Relaxed structures from a DFT study of the etch step (*N)2(*NH)SiCl + Cl2(g) → (*N)(*NH)SiCl2 + *NCl (Cl2 breaking the Si-N back bond (to *N)) on β-Si3N4(0001) with 6.0 NH2 and 6.0 NH per nm²

They can include metastable forms, forms that only their symmetry keeps from distorting, and reference structures, such as a clean host or a free molecule. Many lattices were held, and may come from another functional. Learned potentials proposed many of the starting structures, and made any amorphous part.

A slab (3 Cl, 43 H, 68 N and 45 Si atoms), relaxed in r2SCAN+rVV10 with the first 60 atoms held:
159
Lattice="13.1581 0 0 -6.5791 11.3953 0 0 0 25" pbc="T T F"
H 10.907 0.976 6
H 6.859 1.361 6
H 1.971 1.461 6
H 4.328 4.775 6
H 0.28 5.159 6
H 8.55 5.26 6
H -2.251 8.573 6
H 6.859 8.958 6
H 1.971 9.058 6
H 4.546 1.866 6.36
H -0.657 2.727 6.36
H 9.269 3.005 6.359
H -2.033 5.664 6.36
H 5.922 6.525 6.36
H 2.689 6.803 6.359
H 4.546 9.463 6.36
H -0.657 10.323 6.36
H -3.89 10.602 6.359
N 8.772 0 7.197
Si 10.487 0.212 7.197
Si 7.731 1.379 7.197
Si 1.52 2.207 7.197
N -0.203 2.392 7.197
N 4.609 2.426 7.197
N 8.752 2.779 7.197
N 2.193 3.798 7.197
Si 3.908 4.011 7.197
Si 1.152 5.177 7.197
Si 8.099 6.006 7.197
N -1.97 6.225 7.197
N 6.376 6.191 7.197
N 2.173 6.577 7.197
N -4.386 7.597 7.197
Si -2.672 7.809 7.197
Si 7.731 8.975 7.197
Si 1.52 9.804 7.197
N -0.203 9.989 7.197
N 4.609 10.023 7.197
N -4.406 10.375 7.197
N 4.386 0 8.649
N 10.985 1.02 8.649
N 1.97 1.372 8.649
N 6.783 1.406 8.649
Si 5.059 1.591 8.649
Si -1.152 2.42 8.649
Si 9.251 3.586 8.649
N -2.193 3.799 8.649
N 4.406 4.818 8.649
N 0.203 5.205 8.649
N 8.549 5.171 8.649
Si -1.52 5.389 8.649
Si 5.427 6.218 8.649
Si 2.672 7.384 8.649
N 4.386 7.597 8.649
N -2.173 8.617 8.649
N 1.97 8.969 8.649
N 6.782 9.003 8.649
Si 5.059 9.188 8.649
Si -1.152 10.017 8.649
Si -3.908 11.183 8.649
N 8.773 0 10.13
Si 10.494 0.199 10.102
Si 7.74 1.389 10.101
Si 1.507 2.211 10.094
N -0.218 2.386 10.099
N 4.615 2.414 10.095
N 8.761 2.791 10.094
N 2.191 3.799 10.128
Si 3.913 4.002 10.101
Si 1.158 5.193 10.101
Si 8.085 6.006 10.103
N -1.963 6.21 10.093
N 6.36 6.187 10.095
N 2.181 6.591 10.094
N -4.386 7.596 10.129
Si -2.665 7.796 10.102
Si 7.737 8.984 10.102
Si 1.505 9.805 10.102
N -0.219 9.99 10.094
N 4.618 10.01 10.094
N -4.404 10.392 10.092
N 4.387 0.001 11.646
N 10.99 0.999 11.559
N 1.962 1.377 11.558
N 6.797 1.416 11.554
Si 5.079 1.585 11.551
Si -1.169 2.403 11.558
Si 9.246 3.602 11.557
N 4.405 4.805 11.554
N 0.214 5.22 11.553
N 8.531 5.173 11.555
Si -1.507 5.387 11.557
Si 5.416 6.208 11.557
Si 2.668 7.404 11.555
N 4.386 7.597 11.645
N -2.169 8.599 11.554
N 1.952 8.975 11.555
N 6.792 9.007 11.551
Si 5.075 9.184 11.556
Si -1.164 10.002 11.556
Si -3.908 11.186 11.554
N -2.19 3.796 11.65
N 4.567 2.464 12.926
N 8.753 2.725 12.937
N 6.417 6.208 12.941
N -2.019 6.255 12.934
N 2.17 6.532 12.936
N -0.158 10.014 12.936
N 4.561 10.049 12.935
N -4.407 10.306 12.914
Si 10.475 0.224 13.026
Si 7.726 1.363 13.018
Si 1.523 2.254 12.966
N -0.16 2.411 12.951
Si 3.9 4.034 13.02
Si 1.134 5.18 13.021
Si 8.114 6.002 13.022
Si -2.688 7.827 13.021
Si 7.718 8.955 13.018
Si 1.536 9.804 13.021
N 2.19 3.811 13.156
N 8.766 7.592 13.179
N 2.189 11.394 13.182
H 9.509 2.681 13.623
H -0.499 3.092 13.636
H -2.427 5.623 13.624
H 2.917 6.496 13.631
H 6.082 6.89 13.625
H 4.162 9.413 13.627
H -0.516 10.666 13.633
H 4.36 1.846 13.703
H -3.716 10.334 13.661
N 10.905 1.128 14.429
N 6.731 1.313 14.435
N 4.316 4.912 14.441
N 0.141 5.093 14.417
N 8.681 5.175 14.427
N -2.243 8.72 14.429
N 6.716 8.887 14.423
N 2.093 8.975 14.429
H 11.882 1.316 14.609
H 6.173 2.132 14.638
H 8.379 4.221 14.572
H 5.288 5.136 14.601
H -0.536 5.821 14.589
H 1.772 8.029 14.581
H -1.259 8.897 14.581
H 6.079 9.66 14.558
Cl 2.069 1.27 14.775
H 10.433 0.845 15.278
H 7.228 1.014 15.265
H 3.849 4.605 15.284
H 0.573 4.754 15.265
H 8.62 5.716 15.28
H -2.699 8.42 15.281
H 7.23 8.697 15.275
H 2.063 9.518 15.282
Cl 0.323 2.43 16.646
Cl -1.012 3.265 17.931

A slab (3 Cl, 43 H, 68 N and 45 Si atoms), relaxed in r2SCAN+rVV10 with the first 60 atoms held:
159
Lattice="13.1581 0 0 -6.5791 11.3953 0 0 0 25" pbc="T T F"
H 10.907 0.976 6
H 6.859 1.361 6
H 1.971 1.461 6
H 4.328 4.775 6
H 0.28 5.159 6
H 8.55 5.26 6
H -2.251 8.573 6
H 6.859 8.958 6
H 1.971 9.058 6
H 4.546 1.866 6.36
H -0.657 2.727 6.36
H 9.269 3.005 6.359
H -2.033 5.664 6.36
H 5.922 6.525 6.36
H 2.689 6.803 6.359
H 4.546 9.463 6.36
H -0.657 10.323 6.36
H -3.89 10.602 6.359
N 8.772 0 7.197
Si 10.487 0.212 7.197
Si 7.731 1.379 7.197
Si 1.52 2.207 7.197
N -0.203 2.392 7.197
N 4.609 2.426 7.197
N 8.752 2.779 7.197
N 2.193 3.798 7.197
Si 3.908 4.011 7.197
Si 1.152 5.177 7.197
Si 8.099 6.006 7.197
N -1.97 6.225 7.197
N 6.376 6.191 7.197
N 2.173 6.577 7.197
N -4.386 7.597 7.197
Si -2.672 7.809 7.197
Si 7.731 8.975 7.197
Si 1.52 9.804 7.197
N -0.203 9.989 7.197
N 4.609 10.023 7.197
N -4.406 10.375 7.197
N 4.386 0 8.649
N 10.985 1.02 8.649
N 1.97 1.372 8.649
N 6.783 1.406 8.649
Si 5.059 1.591 8.649
Si -1.152 2.42 8.649
Si 9.251 3.586 8.649
N -2.193 3.799 8.649
N 4.406 4.818 8.649
N 0.203 5.205 8.649
N 8.549 5.171 8.649
Si -1.52 5.389 8.649
Si 5.427 6.218 8.649
Si 2.672 7.384 8.649
N 4.386 7.597 8.649
N -2.173 8.617 8.649
N 1.97 8.969 8.649
N 6.782 9.003 8.649
Si 5.059 9.188 8.649
Si -1.152 10.017 8.649
Si -3.908 11.183 8.649
N 8.773 0.001 10.129
Si 10.492 0.2 10.102
Si 7.739 1.391 10.102
Si 1.507 2.209 10.099
N -0.218 2.387 10.097
N 4.616 2.413 10.098
N 8.76 2.793 10.095
N 2.191 3.797 10.125
Si 3.911 3.999 10.1
Si 1.156 5.189 10.101
Si 8.091 6.008 10.102
N -1.962 6.21 10.093
N 6.362 6.191 10.099
N 2.179 6.59 10.094
N -4.384 7.599 10.115
Si -2.663 7.797 10.102
Si 7.741 8.983 10.091
Si 1.504 9.807 10.1
N -0.22 9.992 10.095
N 4.615 10.01 10.092
N -4.406 10.395 10.097
N 6.786 8.997 11.536
N 10.994 0.999 11.557
N 1.96 1.38 11.566
N 6.797 1.414 11.556
Si 5.08 1.58 11.554
Si -1.17 2.407 11.554
Si 9.243 3.606 11.557
N -2.193 3.797 11.649
N 4.397 4.806 11.555
N 0.213 5.218 11.553
N 8.543 5.182 11.553
Si -1.509 5.388 11.558
Si 5.412 6.205 11.553
Si 2.661 7.404 11.553
N 4.38 7.594 11.65
N -2.169 8.599 11.552
N 1.955 8.978 11.553
Si 5.068 9.182 11.55
Si -1.165 9.999 11.558
Si -3.913 11.19 11.563
N -2.195 11.393 11.654
N -0.164 2.42 12.944
N 4.574 2.46 12.932
N 8.742 2.736 12.939
N 6.425 6.191 12.93
N -2.005 6.258 12.937
N 2.16 6.533 12.937
N -0.153 10.009 12.933
N 4.562 10.044 12.935
N -4.43 10.317 12.931
Si 10.481 0.228 13.024
Si 7.726 1.364 13.023
Si 1.52 2.247 12.989
Si 3.896 4.023 13.015
Si 1.13 5.175 13.02
Si 8.124 5.998 13.03
Si -2.677 7.83 13.028
Si 7.742 8.942 12.972
Si 1.538 9.809 13.017
N 2.191 3.814 13.145
N 8.77 7.589 13.125
N 8.776 0.001 13.18
H 9.488 2.71 13.635
H -0.507 3.096 13.628
H -2.395 5.632 13.642
H 2.887 6.545 13.65
H 4.117 9.424 13.613
H -0.527 10.631 13.647
H 4.329 1.838 13.696
H -3.746 10.343 13.686
H 5.909 6.354 13.784
N 10.921 1.124 14.428
N 6.737 1.293 14.437
N 0.156 5.069 14.434
N -2.253 8.72 14.428
N 2.104 8.978 14.426
N 4.346 4.872 14.462
N 8.663 5.218 14.458
N 6.78 9.057 14.459
H 11.897 1.326 14.594
H -0.506 5.802 14.645
H 1.734 8.051 14.589
H 6.009 8.409 14.571
H -1.276 8.869 14.632
H 6.423 9.993 14.63
H 6.152 2.087 14.654
H 8.388 4.27 14.663
Cl 2.007 1.318 14.801
H 5.303 4.759 14.774
H 3.726 4.66 15.236
H 10.454 0.841 15.28
H 7.215 0.967 15.266
H 0.62 4.727 15.265
H 8.712 5.799 15.287
H -2.788 8.527 15.266
H 2.056 9.533 15.272
Cl 8.018 8.483 16.198
Cl -3.853 7.825 17.839

A slab (3 Cl, 43 H, 68 N and 45 Si atoms), relaxed in r2SCAN+rVV10 with the first 60 atoms held:
159
Lattice="13.1581 0 0 -6.5791 11.3953 0 0 0 25" pbc="T T F"
H 10.907 0.976 6
H 6.859 1.361 6
H 1.971 1.461 6
H 4.328 4.775 6
H 0.28 5.159 6
H 8.55 5.26 6
H -2.251 8.573 6
H 6.859 8.958 6
H 1.971 9.058 6
H 4.546 1.866 6.36
H -0.657 2.727 6.36
H 9.269 3.005 6.359
H -2.033 5.664 6.36
H 5.922 6.525 6.36
H 2.689 6.803 6.359
H 4.546 9.463 6.36
H -0.657 10.323 6.36
H -3.89 10.602 6.359
N 8.772 0 7.197
Si 10.487 0.212 7.197
Si 7.731 1.379 7.197
Si 1.52 2.207 7.197
N -0.203 2.392 7.197
N 4.609 2.426 7.197
N 8.752 2.779 7.197
N 2.193 3.798 7.197
Si 3.908 4.011 7.197
Si 1.152 5.177 7.197
Si 8.099 6.006 7.197
N -1.97 6.225 7.197
N 6.376 6.191 7.197
N 2.173 6.577 7.197
N -4.386 7.597 7.197
Si -2.672 7.809 7.197
Si 7.731 8.975 7.197
Si 1.52 9.804 7.197
N -0.203 9.989 7.197
N 4.609 10.023 7.197
N -4.406 10.375 7.197
N 4.386 0 8.649
N 10.985 1.02 8.649
N 1.97 1.372 8.649
N 6.783 1.406 8.649
Si 5.059 1.591 8.649
Si -1.152 2.42 8.649
Si 9.251 3.586 8.649
N -2.193 3.799 8.649
N 4.406 4.818 8.649
N 0.203 5.205 8.649
N 8.549 5.171 8.649
Si -1.52 5.389 8.649
Si 5.427 6.218 8.649
Si 2.672 7.384 8.649
N 4.386 7.597 8.649
N -2.173 8.617 8.649
N 1.97 8.969 8.649
N 6.782 9.003 8.649
Si 5.059 9.188 8.649
Si -1.152 10.017 8.649
Si -3.908 11.183 8.649
N 8.773 0 10.13
Si 10.493 0.199 10.102
Si 7.74 1.389 10.101
Si 1.508 2.211 10.097
N -0.218 2.387 10.098
N 4.616 2.414 10.095
N 8.76 2.791 10.094
N 2.192 3.8 10.125
Si 3.913 4.001 10.1
Si 1.158 5.192 10.1
Si 8.085 6.006 10.102
N -1.964 6.21 10.092
N 6.36 6.188 10.094
N 2.181 6.592 10.094
N -4.385 7.597 10.129
Si -2.665 7.797 10.102
Si 7.737 8.985 10.101
Si 1.505 9.805 10.102
N -0.22 9.99 10.095
N 4.618 10.01 10.094
N -4.404 10.392 10.093
N 4.386 0.001 11.647
N 10.989 1 11.558
N 1.961 1.38 11.562
N 6.796 1.416 11.555
Si 5.078 1.585 11.552
Si -1.169 2.405 11.556
Si 9.245 3.602 11.555
N -2.193 3.797 11.648
N 4.409 4.803 11.552
N 0.212 5.221 11.55
N 8.53 5.173 11.555
Si -1.508 5.388 11.555
Si 5.417 6.207 11.556
Si 2.668 7.403 11.555
N 4.386 7.596 11.645
N -2.169 8.599 11.555
N 1.952 8.975 11.555
N 6.792 9.003 11.551
Si 5.076 9.182 11.555
Si -1.165 10.003 11.557
Si -3.911 11.189 11.556
N -0.164 2.417 12.946
N 4.567 2.462 12.929
N 8.754 2.723 12.936
N 6.417 6.208 12.942
N -2.019 6.255 12.934
N 2.17 6.531 12.936
N -0.157 10.015 12.936
N 4.562 10.048 12.934
N -4.415 10.308 12.914
Si 10.477 0.223 13.022
Si 7.726 1.362 13.018
Si 1.522 2.247 12.982
Si 3.898 4.032 13.015
Si 1.136 5.176 13.013
Si 8.114 6.003 13.021
Si -2.688 7.829 13.022
Si 7.718 8.955 13.017
Si 1.536 9.804 13.021
N 2.191 3.811 13.145
N 8.767 7.591 13.181
N 2.192 11.394 13.184
H 9.51 2.681 13.621
H -0.5 3.095 13.633
H -2.432 5.622 13.62
H 2.92 6.488 13.626
H 6.081 6.89 13.624
H 4.165 9.413 13.627
H -0.512 10.671 13.631
H 4.311 1.838 13.688
H -3.75 10.372 13.681
N 10.919 1.122 14.432
N 6.729 1.307 14.433
N 4.313 4.914 14.437
N 0.142 5.082 14.415
N 8.679 5.17 14.426
N -2.239 8.717 14.431
N 6.717 8.884 14.425
N 2.093 8.974 14.429
H 11.905 1.29 14.587
H 6.141 2.107 14.619
H 8.37 4.218 14.565
H 5.288 5.129 14.597
H -0.527 5.822 14.576
H 1.777 8.024 14.573
H -1.257 8.899 14.581
H 6.088 9.665 14.564
Cl 2.03 1.311 14.793
H 10.468 0.797 15.278
H 7.224 1.025 15.269
H 3.852 4.582 15.275
H 0.625 4.816 15.263
H 8.629 5.707 15.281
H -2.696 8.42 15.283
H 7.237 8.693 15.273
H 2.05 9.513 15.283
Cl 0.223 3.121 17.504
Cl 2.037 3.931 17.548

A slab (3 Cl, 43 H, 68 N and 45 Si atoms), relaxed in r2SCAN+rVV10 with the first 60 atoms held:
159
Lattice="13.1581 0 0 -6.5791 11.3953 0 0 0 25" pbc="T T F"
H 10.907 0.976 6
H 6.859 1.361 6
H 1.971 1.461 6
H 4.328 4.775 6
H 0.28 5.159 6
H 8.55 5.26 6
H -2.251 8.573 6
H 6.859 8.958 6
H 1.971 9.058 6
H 4.546 1.866 6.36
H -0.657 2.727 6.36
H 9.268 3.005 6.359
H -2.033 5.664 6.36
H 5.922 6.525 6.36
H 2.69 6.803 6.359
H 4.546 9.463 6.36
H -0.657 10.323 6.36
H -3.89 10.602 6.359
N 8.772 0 7.197
Si 10.487 0.212 7.197
Si 7.731 1.378 7.197
Si 1.52 2.207 7.197
N -0.203 2.392 7.197
N 4.609 2.426 7.197
N 8.752 2.779 7.197
N 2.193 3.798 7.197
Si 3.908 4.011 7.197
Si 1.152 5.177 7.197
Si 8.099 6.006 7.197
N -1.97 6.225 7.197
N 6.376 6.19 7.197
N 2.173 6.577 7.197
N -4.386 7.597 7.197
Si -2.672 7.809 7.197
Si 7.731 8.975 7.197
Si 1.52 9.804 7.197
N -0.203 9.989 7.197
N 4.609 10.023 7.197
N -4.406 10.375 7.197
N 4.386 0 8.649
N 10.985 1.02 8.649
N 1.97 1.372 8.649
N 6.782 1.406 8.649
Si 5.059 1.591 8.649
Si -1.152 2.42 8.649
Si 9.251 3.586 8.649
N -2.193 3.798 8.649
N 4.406 4.818 8.649
N 0.203 5.205 8.649
N 8.549 5.171 8.649
Si -1.52 5.39 8.649
Si 5.427 6.218 8.649
Si 2.672 7.384 8.649
N 4.386 7.597 8.649
N -2.173 8.617 8.649
N 1.97 8.969 8.649
N 6.782 9.003 8.649
Si 5.059 9.188 8.649
Si -1.152 10.017 8.649
Si -3.908 11.183 8.649
N 8.764 0.01 10.131
Si 10.482 0.221 10.115
Si 7.729 1.399 10.104
Si 1.496 2.224 10.091
N 4.588 2.407 10.089
N -0.222 2.469 10.119
N 8.752 2.791 10.089
Si 3.911 4.005 10.117
Si 1.15 5.199 10.124
Si 8.075 5.981 10.11
N -1.96 6.209 10.084
N 6.348 6.155 10.102
N 2.19 6.586 10.082
N 8.779 7.561 10.131
Si -2.663 7.787 10.095
Si 7.75 8.942 10.092
Si 1.511 9.812 10.096
N -0.21 9.981 10.086
N 4.632 10.032 10.096
N -4.342 10.31 10.061
N 2.19 3.794 10.182
N 1.861 1.216 11.512
Si -1.514 5.392 11.546
Si 2.709 7.429 11.51
N 6.814 8.931 11.547
N 1.969 8.985 11.54
Si 5.102 9.177 11.539
Si -1.137 9.974 11.549
Si -3.814 11.079 11.522
N 10.906 1.067 11.583
N 6.777 1.452 11.558
Si 5.059 1.6 11.553
Si -1.165 2.442 11.61
Si 9.234 3.59 11.554
N 10.944 3.815 11.618
N 4.367 4.789 11.593
N 8.501 5.148 11.563
N 0.216 5.29 11.587
Si 5.406 6.184 11.571
N 4.417 7.604 11.608
N -2.148 8.572 11.551
N -2.145 11.387 11.623
Cl 0.338 0.395 11.841
N 4.394 2.435 12.889
N 8.74 2.712 12.939
N -2.081 6.223 12.914
N 2.289 6.55 12.869
N -0.154 9.981 12.936
N 4.579 10.077 12.899
N -4.255 10.161 12.868
Si 10.431 0.228 13.031
Si 7.699 1.358 13.023
Si 8.096 5.963 13.036
N 6.406 6.188 12.954
Si -2.702 7.807 13.015
Si 7.75 8.91 13.008
Si 1.539 9.778 13.023
Si 3.8 4.031 13.073
Si 1.111 5.371 13.086
N -0.386 2.688 13.174
N 8.763 7.539 13.209
N 2.156 11.382 13.186
N 2.071 3.938 13.443
H 4.003 1.773 13.552
H 9.48 2.679 13.639
H -2.526 5.588 13.579
H 2.975 6.6 13.617
H 4.286 9.445 13.644
H -3.552 10.157 13.603
H -0.504 10.649 13.624
H -1.1 3.146 13.739
H 6.052 6.842 13.652
Si 1.063 2.739 14.07
H -0.66 6.272 14.303
N 6.655 1.304 14.393
N 8.66 5.124 14.438
N -2.215 8.666 14.433
N 2.088 8.94 14.426
N 6.746 8.949 14.411
N 10.83 1.057 14.491
H 5.969 2.04 14.504
N 4.371 4.866 14.46
N 0.226 5.813 14.473
H 6.17 9.771 14.536
H 8.329 4.182 14.596
H 5.361 5.018 14.587
H 1.699 8.021 14.607
H -1.225 8.834 14.559
Cl 2.082 1.069 14.703
H 11.789 1.231 14.755
H 10.295 0.746 15.291
H 7.085 1.062 15.275
H 3.884 4.683 15.326
H 0.19 5.228 15.292
H 8.635 5.672 15.288
H -2.637 8.327 15.288
H 7.256 8.755 15.265
H 2.069 9.501 15.269
Cl 0.292 3.139 16.022
